DFT-HSE06 predicts that tetragonal Ca5Ga4Pb (space group P4/mmm) has a calculated Eg of 0.00 eV.
BEEF-vdW predicts that trigonal S6Se4Sn4Ta (space group P3m1) has a calculated Eg of 0.00 eV.
DFT-HSE06 predicts that tetragonal BaBi2Ca4P2Sr (space group P4mm) (ordering with P4mm symmetry, 0% of pairs unlike) has a calculated Eg of 1.49 eV.
DFT-PBEsol gives NaAgZnSnS4 (space group I-4) (+2% biaxial strain in the (100) plane) a calculated Eg of 0.77 eV.